Simulation summary

Formula	System	Theory	Remark	Morse estimate of the anharmonic vibrational wave number [1/cm]
α-cristobalite SiO2(101) surface with 4.9 single silanol groups per nm²	band of the O-H stretch of weakly hydrogen-bonded OH bonded to Si (one mode per cell) at the reacting site before the step O-Ru(EtCp)* + N2H4 → O-Ru(NHNH2)* + EtCpH (earlier: Ru(EtCp)(dmpd) binds at O-H and loses dmpd as Hdmpd; dmpd = 2,4-dimethylpentadienyl), cell area 1.6 nm²	r2SCAN+rVV10	such values missed their lab check in r2SCAN+rVV10; rough for a hydrogen-bonded group	3485